DFT results

With hybrid DFT (HSE06), we obtain for aluminum-site yttrium paired with an aluminum vacancy (Y_{Al}–V_{Al}) in 2H-AlN (charge -1, spin 1, about Cs symmetry, nucleus: Al with 4 N at 1.86 to 1.90 Å, 1.86 Å from the atom with the most spin, mean of 2 alike) (remark: the isotropic part lacks core polarization) a ²⁷Al Fermi contact coupling A_iso of -13.5 MHz and a ²⁷Al anisotropic hyperfine constant b (A∥ = a + 2b) of 0.59 MHz.
With r2SCAN on HSE06 geometries, we obtain for oxygen-site fluorine paired with aluminum-site hafnium (F_{O}–Hf_{Al}) in corundum (Al2O3) (charge +1, spin 1/2, about C1 symmetry, nucleus: Al with 5 O at 1.77 to 2.03 Å, 2.8 Å from the atom with the most spin) (remark: the isotropic part lacks core polarization) a ²⁷Al Fermi contact coupling A_iso of 172 MHz and a ²⁷Al anisotropic hyperfine constant b (A∥ = a + 2b) of 14.7 MHz.